formula  space group  method  distance to the next valence band [eV]
Zn₂P₂S₇  #5  r²SCAN  0.21
TmSc2In3Se6  C2/m  r2SCAN+rVV10  1.52
Cs₄TlBr₅  #79  r2SCAN+rVV10  0.63
KTlGa2Cl8  R-3  r2SCAN+rVV10  0.00
La₂ZrN₂S₂  #139  r²SCAN  0.00
orthorhombic ZrMo₂O₈  -  r²SCAN  0.00
La₃CrN₅  #140  r²SCAN  0.00
SrYAgSe₃  #11  r2SCAN+rVV10  0.23
Rb₂Se₅  #19  r2SCAN+rVV10  0.00
Zn₂(SO₃)(SO₄)  #2  r²SCAN  0.06
P₂TeO₆F₂  #147  r2SCAN+rVV10  1.78
CuInHfS₃  #11  r²SCAN  0.03
Cs₂Te₄O₉  #122  r²SCAN  0.00
Cs₃H₂Br  #164  r2SCAN+rVV10  0.38
C₃H₆BrLiN₂  #14  r2SCAN+rVV10  0.00
Tl₂Tb₂HfSe₆  #12  r2SCAN+rVV10  0.53
C₂₂H₂₆Cd₂N₈O₁₈  #2  r2SCAN+rVV10  0.03
TeSeO  P21/m  r2SCAN+rVV10  0.34
C₁₂H₁₉NO₃  #1  r2SCAN+rVV10  0.06
Tl₃LaTm₂Se₆  #12  r2SCAN+rVV10  1.00
SrCa₃Si₂  #26  r²SCAN  0.04
KNaCu₂Se₂  #164  r²SCAN  0.00
NaBeH3  P21/c  r²SCAN  0.00
K3Nd2TmSe6  C2/m  r2SCAN+rVV10  0.00